Calculated properties

CuSnS₃ [R3̄]; r2SCAN+D3(BJ); mass density: 4.475 g/cm3; average nearest-neighbor distance: 2.256 Å; unit-cell parameter a: 6.222 Å; unit-cell parameter c: 18.49 Å; Cu-site bond length averaged over the 3 nearest neighbours: 2.181 Å
Ba4Se3 [R-3m]; PBEsol; mass density: 4.663 g/cm3; average nearest-neighbor distance: 3.214 Å; unit-cell parameter a: 4.598 Å; unit-cell parameter c: 45.87 Å; average Ba-site bond length (first coordination sphere): 3.247 Å
AgAuGeO₂ [C2/c]; r2SCAN; mass density: 8.507 g/cm3; average nearest-neighbor distance: 1.997 Å; unit-cell parameter a: 7.887 Å; lattice constant b: 9.098 Å; unit-cell parameter c: 5.657 Å; conventional-cell β: 128.0 °
CrAs2 [Pnnm]; r2SCAN (remark: not the ground state); mass density: 6.081 g/cm3; average nearest-neighbor distance: 2.457 Å; unit-cell parameter a: 5.366 Å; lattice constant b: 6.332 Å; unit-cell parameter c: 3.245 Å; shortest interatomic distance involving Cr: 2.528 Å
AgBiS2 [R3m]; PBEsol; mass density: 6.089 g/cm3; average nearest-neighbor distance: 2.551 Å; unit-cell parameter a: 4.573 Å; unit-cell parameter c: 17.21 Å; S-site bond length averaged over the 4 nearest neighbours: 2.632 Å; vs measured: AgBiS2 (matildite, P-3m1): density = 6.99 g/cm³ (calculated from X-ray cell)
Ag2ZnF4 [I4/mmm]; HSE06; mass density: 5.916 g/cm3; average nearest-neighbor distance: 2.098 Å; unit-cell parameter a: 4.047 Å; unit-cell parameter c: 12.24 Å; Ag-site bond length averaged over the 9 nearest neighbours: 2.736 Å
TaCo₃ [P6₃/mmc]; r2SCAN; mass density: 12.74 g/cm3; average nearest-neighbor distance: 2.456 Å; unit-cell parameter a: 5.115 Å; unit-cell parameter c: 4.114 Å; Ta-site bond length averaged over the 12 nearest neighbours: 2.569 Å; vs measured: TaCo3 (α, Cu3Au type, Pm-3m): density = 12.25 g/cm³ (X-ray density, metastable phase, X-ray diffraction)
Sb₃P₅O₁₄ [P1̄]; PBEsol; mass density: 3.530 g/cm3; average nearest-neighbor distance: 1.718 Å; unit-cell parameter a: 6.518 Å; lattice constant b: 6.725 Å; unit-cell parameter c: 8.206 Å; average P-site bond length (first coordination sphere): 2.233 Å
BaAuBiS₃ [P2₁/m]; r2SCAN; mass density: 6.946 g/cm3; average nearest-neighbor distance: 2.677 Å; unit-cell parameter a: 8.407 Å; lattice constant b: 3.959 Å; unit-cell parameter c: 9.783 Å; conventional-cell β: 110.1 °
CoPt₇ [Fm3̄m]; r2SCAN; mass density: 19.76 g/cm3; average nearest-neighbor distance: 2.766 Å; unit-cell parameter a: 7.823 Å; Pt-site bond length averaged over the 12 nearest neighbours: 2.766 Å
Cd₆S₂SeTe₃ [C2/m]; r2SCAN; mass density: 6.730 g/cm3; average nearest-neighbor distance: 2.844 Å; unit-cell parameter a: 7.109 Å; lattice constant b: 12.31 Å; unit-cell parameter c: 7.169 Å; conventional-cell β: 109.3 °
Cu3VS4 [I-42m]; r2SCAN; mass density: 4.332 g/cm3; average nearest-neighbor distance: 2.225 Å; unit-cell parameter a: 5.239 Å; unit-cell parameter c: 10.33 Å; average S-site bond length (first coordination sphere): 2.192 Å; vs measured: Cu3VS4 (sulvanite, P-43m): density = 3.86 g/cm³
In₄Cd₃ [R3̄m]; r2SCAN; mass density: 7.472 g/cm3; average nearest-neighbor distance: 3.100 Å
BaZn₂As₂ [P3̄m1]; PBEsol; mass density: 5.933 g/cm3; average nearest-neighbor distance: 2.684 Å; unit-cell parameter a: 4.246 Å; unit-cell parameter c: 7.490 Å; As-site bond length averaged over the 4 nearest neighbours: 2.555 Å
Pd₂NiSn [P4/mmm]; PBEsol; mass density: 11.03 g/cm3; average nearest-neighbor distance: 2.747 Å; unit-cell parameter a: 3.891 Å; unit-cell parameter c: 3.879 Å; Ni-site bond length averaged over the 12 nearest neighbours: 2.749 Å
Bi₂Al₂Te₃S₃ [Pm]; HSE06+D3; mass density: 5.883 g/cm3; average nearest-neighbor distance: 2.609 Å; unit-cell parameter a: 6.945 Å; lattice constant b: 3.858 Å; unit-cell parameter c: 10.12 Å; conventional-cell β: 97.99 °
Pb₂Zn₃SnS₆ [P3m1]; PBEsol; mass density: 5.962 g/cm3; average nearest-neighbor distance: 2.534 Å; unit-cell parameter a: 3.837 Å; unit-cell parameter c: 20.13 Å; Zn-site bond length averaged over the 6 nearest neighbours: 2.697 Å
Zr4ZnCdC [P-1]; r2SCAN; mass density: 6.887 g/cm3; average nearest-neighbor distance: 2.380 Å; unit-cell parameter a: 6.095 Å; lattice constant b: 6.789 Å; unit-cell parameter c: 7.047 Å; C-site bond length averaged over the 6 nearest neighbours: 2.288 Å
Zr₃GeP [P1̄]; r2SCAN; mass density: 6.212 g/cm3; average nearest-neighbor distance: 2.570 Å; unit-cell parameter a: 5.927 Å; lattice constant b: 7.461 Å; unit-cell parameter c: 10.31 Å
CaBi₂SiO₆ [R3]; r2SCAN; mass density: 7.575 g/cm3; average nearest-neighbor distance: 1.960 Å; unit-cell parameter a: 5.624 Å; unit-cell parameter c: 13.97 Å; Si-site bond length averaged over the 6 nearest neighbours: 1.817 Å
FeCl₂F₆ [R3̄]; r2SCAN+D3(BJ); mass density: 3.017 g/cm3; unit-cell parameter c: 8.766 Å
Ba₄Ge₂N₄Br₂ICl [P1]; HSE06; mass density: 4.372 g/cm3; average nearest-neighbor distance: 2.468 Å; unit-cell parameter a: 6.202 Å; lattice constant b: 8.949 Å; unit-cell parameter c: 9.095 Å; Ge-site bond length averaged over the 2 nearest neighbours: 1.682 Å
1T-hafnium disulphide [P3̄m1]; r2SCAN+D3(BJ); mass density: 6.053 g/cm3; average nearest-neighbor distance: 2.534 Å; unit-cell parameter a: 3.620 Å; unit-cell parameter c: 5.864 Å; S-site bond length averaged over the 3 nearest neighbours: 2.534 Å; vs measured: density = 6 g/cm³ (hexagonal), a = 3.635, c = 5.856 Å
CrRhAu [P4/nmm]; PBEsol (remark: not the ground state; doubtful); mass density: 13.92 g/cm3; average nearest-neighbor distance: 2.560 Å; unit-cell parameter a: 2.693 Å; unit-cell parameter c: 11.57 Å; Cr-site bond length averaged over the 12 nearest neighbours: 2.643 Å
LaSi₄C₄ [P6̄m2]; r2SCAN; mass density: 2.997 g/cm3; average nearest-neighbor distance: 1.926 Å; unit-cell parameter a: 6.242 Å; unit-cell parameter c: 4.914 Å; Si-site bond length averaged over the 3 nearest neighbours: 1.802 Å
InScN₂ [P3̄m1], P3̄m1 atomic arrangement with 25% mixed pairs; HSE06; mass density: 5.575 g/cm3; average nearest-neighbor distance: 2.150 Å; unit-cell parameter a: 3.723 Å; unit-cell parameter c: 18.63 Å
tin(IV) selenide (SnSe₂) [Pbca]; PBEsol; mass density: 5.413 g/cm3; average nearest-neighbor distance: 2.585 Å; unit-cell parameter a: 6.787 Å; lattice constant b: 7.009 Å; unit-cell parameter c: 7.136 Å; Sn-site bond length averaged over the 6 nearest neighbours: 2.965 Å; vs measured: SnSe2 (trigonal, P-3m1): density = 6.01 g/cm³
Rb₂NiPbO₄ [P2/m]; r2SCAN; mass density: 6.929 g/cm3; average nearest-neighbor distance: 2.303 Å; unit-cell parameter a: 5.630 Å; lattice constant b: 3.371 Å; unit-cell parameter c: 6.587 Å; conventional-cell β: 106.2 °
UMo₄Al₈ [I4/mmm]; PBEsol; mass density: 6.438 g/cm3; average nearest-neighbor distance: 2.707 Å; unit-cell parameter a: 9.056 Å; unit-cell parameter c: 5.269 Å; Mo-site bond length averaged over the 10 nearest neighbours: 2.682 Å
FePd₆Ru [P4/mmm]; PBEsol (remark: doubtful); mass density: 11.63 g/cm3; average nearest-neighbor distance: 2.706 Å; unit-cell parameter a: 3.852 Å; unit-cell parameter c: 7.653 Å; Ru-site bond length averaged over the 12 nearest neighbours: 2.727 Å
Zr₄Ti₃Al₅V₄ [I4mm]; PBEsol; mass density: 5.277 g/cm3; average nearest-neighbor distance: 2.708 Å; unit-cell parameter a: 5.914 Å; unit-cell parameter c: 15.24 Å; average Al-site bond length (first coordination sphere): 2.893 Å
RuRh₂Al₃ [P4/mmm]; r2SCAN; mass density: 8.129 g/cm3; average nearest-neighbor distance: 2.560 Å; unit-cell parameter a: 2.980 Å; unit-cell parameter c: 8.921 Å; average Al-site bond length (first coordination sphere): 2.709 Å